DFT results

compound, space group, system, method, remark, result
MoWO6, Pm, "two-dimensional crystal, thickness of 2 layers", rev-vdW-DF2, doubtful, ionization energy 7.9 eV
HfSSe, P2_1/m, "two-dimensional crystal, 1 layer thick", r2SCAN+D3(BJ), doubtful, mean electron mass 0.41 m_e